DFT results

Within r2SCAN, an O atom (bonded to 3 Zn; 2.96 Å from the defect) at an O vacancy holding one H (charge +1; as H on metal; the missing O was bonded to 1 In, 1 Ga and 1 Zn; nearest metals Zn at 1.8 Å, In at 2.0 Å, Ga at 2.8 Å, Zn at 3.0 Å and Zn at 3.3 Å) in InGaZnO4 in a low-density amorphous state at 5.24 g/cm³ (remark: not checked against measurements; a learned potential made the glass; the structure isn't a minimum in HSE06; without the cell's charged background, about 0.2 eV higher per unit of positive charge; with the core hole its sign may differ) is found to have an initial-state O 1s binding-energy shift (relative to its element's mean in the defect-free film) of -0.45 eV and an initial-state O 1s binding-energy shift (relative to the same atom without the defect) of -0.02 eV. An O atom (bonded to 1 In and 3 Zn; 3.27 Å from the defect) at an O vacancy holding one H (charge -1; as H on metal; the missing O was bonded to 1 In and 3 Zn; nearest metals Zn at 1.5 Å, Zn at 2.0 Å, Zn at 2.1 Å, In at 2.1 Å and In at 3.5 Å) in In-Zn-O in the amorphous phase (In:Zn at. ratio 1:3) was studied in r2SCAN (remark: not checked against measurements; a learned potential made the glass; it may ionize in a larger cell; metals trap two of the electrons, and in HSE06 such forms are almost never as stable as charge +1; without the cell's charged background, about 0.2 eV higher per unit of positive charge; with the core hole its sign may differ), where its initial-state O 1s binding-energy shift (relative to its element's mean in the defect-free film) equals -0.38 eV and its initial-state O 1s binding-energy shift (relative to the same atom without the defect) equals 0.15 eV. Within r2SCAN, an O atom (bonded to 2 Ga; to 3 Ga without the defect; 2.14 Å from the defect) at interstitial H (charge +1; as a hydroxyl; nearest metals Ga at 2.5 Å, Zn at 2.7 Å, In at 2.8 Å, Ga at 3.4 Å and Ga at 3.4 Å) in amorphous In-Ga-Zn-O (In:Ga:Zn = 1:3:2) (remark: not checked against measurements; a learned potential made the glass; without the cell's charged background, about 0.2 eV higher per unit of positive charge; with the core hole its sign may differ) is found to have an initial-state O 1s binding-energy shift (relative to its element's mean in the defect-free film) of -0.58 eV and an initial-state O 1s binding-energy shift (relative to the same atom without the defect) of -0.26 eV. Within r2SCAN, an O atom (bonded to 1 In, 1 Ga and 2 Zn; 2.84 Å from the defect) at an O vacancy (charge +2; the missing O was bonded to 1 In, 1 Ga and 2 Zn; nearest metals Zn at 2.4 Å, In at 2.5 Å, Zn at 2.7 Å, Zn at 2.9 Å and Ga at 3.0 Å) in amorphous In-Ga-Zn oxide (In:Ga:Zn = 1:1:2) (remark: not checked against measurements; a learned potential made the glass; includes a lasting rearrangement of the glass; without the cell's charged background, about 0.2 eV higher per unit of positive charge; with the core hole its sign may differ) is found to have an initial-state O 1s binding-energy shift (relative to its element's mean in the defect-free film) of 0.07 eV and an initial-state O 1s binding-energy shift (relative to the same atom without the defect) of -0.01 eV.